{"formula": "Al2PAs", "sg": "P-4m2", "case": "+2.4% uniaxial strain along [001]", "xc": "HSE", "calculated direct band gap [eV]": 2.215}